DFT results

Ag$_{6}$Zn$_{6}$Sn (C2/m), Sn$_{\mathrm{Zn}}^{0}$ center (site 2 of 2), calculated in a cell of 26 atoms by DFT (r2SCAN) -> density of states within about 0.4 eV of the Fermi level 0.234 states/eV per atom